Simulation summary

Within B3LYP-D4/C-PCM with no outer waters, the aqueous [B(HO2)(OH)2] complex (trigonal planar, singlet, ligand bound by 1 O, protonated at O; ligand, in any protonation state: peroxide) is found to have a highest harmonic wavenumber of 3803 cm-1.

breakdown of CH3NH already adsorbed on tungsten (110) into CH3* and NH* was studied in harmonic transition-state theory on r2SCAN+rVV10//rev-vdW-DF2 (remark: the same calculation in rev-vdW-DF2 missed its lab check on barriers), where its log10 of the forward rate constant in s⁻¹ (200 °C) equals 1.0, its log10 of the forward rate constant in s⁻¹ (300 °C) equals 3.2, its log10 of the forward rate constant in s⁻¹ (400 °C) equals 4.7 and its log10 of the backward rate constant in s⁻¹ (300 °C, per site at unit coverages) equals -12.6.

C at a vacancy trap on the Si sublattice of RuSi in Pm-3m (C coordinated by 1 Si and 4 Ru, vacancy formation energy included, C referenced to diamond and removed Si to elemental Si) was studied in r²SCAN (remark: not checked against measurements), where its solution energy (without zero-point energy) equals 2.91 eV.

Within RPBE ΔSCF on r2SCAN+rVV10 geometries, a C atom (bonded to 3 H and Si; one of 3 alike) of intact adsorbed SiMe3(NMe2) on clean c-TaN(100) with a distorted structure (coverage = 0.65/nm2) (remark: not checked against measurements; the thin slab distorts; the surface is metastable, as it has a lower form; the slab is probably too thin, so it may be 0.4 eV off; at best metastable, as a reacted form is lower; the hole is probably overscreened in this small cell) is found to have a core-level C 1s binding-energy shift (relative to C bonded to 3 H and Si in gaseous SiMe3(NMe2), after adding the adsorbate-free surface's work function) of -1.09 eV.

Within HSE06-D3(BJ)//r2SCAN+rVV10, the etch step (*Ge)2(*SiH)GeH + F2(g) → (*Ge)2GeHF + *SiHF (F2 breaking the Ge-Si dimer bond) on Si0.5Ge0.5(100)-(2×1), with one H on each dimer atom (simulation cell with a 1.22 nm² cross-section parallel to the surface) (remark: not checked against measurements; one random arrangement of the alloy) is found to have a reaction energy (from the separated reactants to the product) of -6.95 eV and a reaction energy (from the separated reactants to the product, at the best site found) of -7.06 eV.

the dissociation of adsorbed AlH(CH3)2 into adsorbed AlH(CH3) and CH3 on mixed Al/Ni-terminated NiAl(110) precovered with 12.8 aluminum atoms per nm² (0.94 nm² of surface per periodic cell) was studied in RPBE//rev-vdW-DF2 (remark: the surface itself rearranges), where its activation barrier from the adsorbed reactant equals 0.20 eV, its energy of the transition state relative to the gas-phase reactant equals -0.63 eV and its energy of the transition state less that on the clean surface, both relative to the gas equals -0.09 eV.

a regular Al-O bond near the interface of Al2O3 on Ga-terminated GaAs(001) (1.2 Å into the amorphous Al2O3 from interface 1, the upper cation-terminated (001) face of GaAs against Al2O3, total charge 0, reaction: Al-O + HF → Al-F + H-O) was studied in r2SCAN + harmonic transition-state theory (remark: one path at one site in one model; the bonds that change differ from those named; may include a change elsewhere in the stack; only H's modes are counted; no tunnelling; not checked against measurements), where its kinetic isotope effect on the reverse rate, hydrogen over deuterium (at 125 °C) equals 1.7 and its kinetic isotope effect on the reverse rate, hydrogen over deuterium (at 400 °C) equals 1.5.

antipolar Pbca Hf0.5Zr0.5O2 with a cation-site Sn fraction of 6.25% and an uncompensated O-site vacancy fraction of 1.56% (fully relaxed, single Hf15Zr15Sn2O63 SQS) was studied in PBEsol (remark: not checked against measurements), where its energy relative to the polar Pca21 phase equals -8.1 meV per formula unit.

single Ni atom on suspended monolayer h-BN with a B monovacancy, 2% biaxial tension applied (adatom binding site, substrate supercell of 71 atoms) was studied in r2SCAN+rVV10, where its highest filled level relative to the vacuum (on the atom's side) equals -5.33 eV and its lowest empty level relative to the vacuum (on the atom's side) equals -4.76 eV.

F adatom layer on Ti5Si3(0001) terminated by both Si and Ti atoms (1.44 nm² of surface per periodic cell) was studied in r2SCAN+rVV10//rev-vdW-DF2 (remark: not checked against measurements; run without spin, with rev-vdW-DF2's change with spin added), where its mean formation energy per adsorbate (4.2 per nm², against F2(g)) equals -5.02 eV, its mean formation energy per adsorbate (6.3 per nm², against F2(g)) equals -4.75 eV and its mean formation energy per adsorbate (8.3 per nm², against F2(g)) equals -4.53 eV.

A Ti–vacancy defect pair (Ti_{Si}–v_{C}) in 4H-SiC (4H polytype, charge -1, spin 1/2, on the hexagonal site of C and the quasi-cubic site of Si, about Cs symmetry, nucleus: Si with 3 C at 1.89 to 1.92 Å, 2.75 Å from the atom with the most spin, mean of 2 alike) was studied in PBEsol on HSE06 geometries (remark: the isotropic part lacks core polarization), where its isotropic ²⁹Si hyperfine coupling a equals -139 MHz and its axial ²⁹Si hyperfine coupling b (A∥ = a + 2b) equals -17.2 MHz.

Within r2SCAN-D4/SMD//B3LYP-D4, the reaction in which OH⁻ cleaves the Hf–N bond of Hf(OH)3-NHHf(OH)3, a model fragment of an oxidised hafnium nitride surface, in an aqueous medium (with 3 extra water molecules treated explicitly, 1 mol L⁻¹ etchant, via hydrolysis) (remark: this method missed its lab check; the change with temperature is unreliable; the metal has fewer neighbors than in many solids, so may react far more easily than its film; the metal may hold too few waters; ωB97M-V's barriers on metals are below measured ones; forms with a further bridge, which can be much lower, were left out) is found to have a log10 of the Eyring rate per bond in s⁻¹ (80 °C, 1 mol/L of etchant) of 6.7.